Computed values

oxygen-deficient, aluminum-doped HfO₂ in the tetragonal P42/nmc structure (compensating vacancies on 3.12% of O sites, dopants on 12.5% of cation sites and filling one by one the adjacent cation layers stacked along b of the polar cell), stress-free, Hf28Al4O62 cell | PBEsol (remark: not checked against measurements; the tetragonal cell is distorted, and is tetragonal only on average) | orientationally averaged ε_∞: 4.94